DFT results

Mn₄Sc₂SiGeC₂ in Amm2, +6.75% [100]/[001] shear strain; CHGNet 0.3.0 (machine-learned potential) (remark: doubtful: it relaxed to a cell whose proportions differ from the given one's by over 8%); energy relative to the unstrained cell: 6.718 meV/atom; shear stress: 2.664 GPa
NiPd₃Ti₂Ge₃ in Amm2, +3% (001) biaxial strain; SevenNet-l3i5 (machine-learned potential); energy relative to the unstrained cell: 15.68 meV/atom; mean in-plane stress, positive in tension: 5.247 GPa
TaAg₂LiSe₄ in I-4, under uniaxial strain of -3% in the [100] direction; DFT (PBEsol); energy relative to the unstrained cell: 1.700 meV/atom; uniaxial stress, positive in tension: -0.690 GPa
Bi₃SbSeTe₅ in R3m, +2% (0001) biaxial strain; GFN1-xTB (tight binding); energy relative to the unstrained cell: 4.548 meV/atom; mean in-plane stress, positive in tension: 1.220 GPa
ZnMgLi₂Na₂Te₄ in Cm, under uniaxial strain of +1.2% in the [010] direction; PET-OMAD-S (machine-learned potential); energy relative to the unstrained cell: 0.443 meV/atom; uniaxial stress, positive in tension: 0.460 GPa
MnFe6Co in P4/mmm, -0.75% uniaxial strain along [001]; MEAM (force field); energy relative to the unstrained cell: 0.279 meV/atom; uniaxial stress, positive in tension: -1.035 GPa
Ag₃Rb₂CsAs₂ in R-3m, -3% (0001) biaxial strain; PET-MAD-S 1.6 (machine-learned potential); energy relative to the unstrained cell: 6.645 meV/atom; mean in-plane stress, positive in tension: -1.213 GPa
carborundum (SiC) in P-4m2, +1% (001) biaxial strain; MEAM (force field); energy relative to the unstrained cell: 3.236 meV/atom; mean in-plane stress, positive in tension: 4.892 GPa
Bi2TeO6 in Cmce, +1% uniaxial strain along [010]; DFT (PBEsol); energy relative to the unstrained cell: 0.325 meV/atom; uniaxial stress, positive in tension: 1.086 GPa
Rh₂CoSe₄ in C2/m, +1.8% [001]/[010] shear strain; SevenNet-0 (machine-learned potential); energy relative to the unstrained cell: 0.498 meV/atom; shear stress: 0.495 GPa
ZnPd₃Y₂Si₄ in P-4m2, -1% (001) biaxial strain; r²SCAN+D3(BJ) (remark: doubtful); energy relative to the unstrained cell: 0.295 meV/atom
Ga6AlPSb6 in Imm2, -3% biaxial strain in the (001) plane; DFT (PBEsol); energy relative to the unstrained cell: 14.79 meV/atom; mean in-plane stress, positive in tension: -3.021 GPa